cyclo[C(CH2CH3)(SiCl3)CHCHCHCH]* to cyclo[C(CH2CH3)(SiCl2)CHCHCHCH]* + Cl* over Ru/Si-terminated CsCl-type RuSi(110) by RPBE//rev-vdW-DF2 (remark: not checked against measurements) => reaction energy with each species adsorbed separately -0.59 eV
e + AsClBr2 → Br + AsClBr+ + 2e (dissociative ionization, gas phase) by ωB97M-V//ωB97X-D3(BJ) (remark: not checked against measurements) => thermochemical reaction threshold ΔE(0 K) 10.97 eV
a 6-atom W cluster on bare TaC(100), lowest flat-lying form by r2SCAN+rVV10 => closest W···W contact within the cluster 2.45 Å, shortest distance to a surface C atom 2.00 Å, net atomic charge summed over the cluster, Bader method 0.84 e, cluster net spin magnetic moment from Hirshfeld analysis 2.6 μ_B, adhesion energy of the cluster to the support, without cluster relaxation energy (positive = attractive) 20.68 eV
amorphous In-Zn-O with In:Zn = 2:1, O atom (bonded to 4 In; 3.54 Å from the defect) at an O vacancy (charge 0; the missing O was bonded to 3 In; nearest metals In at 1.6 Å, In at 2.0 Å, In at 2.3 Å, In at 3.6 Å and In at 3.6 Å) by r2SCAN (remark: such values missed their lab check; a learned potential made the glass; it may ionize in a larger cell) => oxygen-17 quadrupolar coupling C_Q -2.06 MHz, EFG asymmetry parameter η 0.73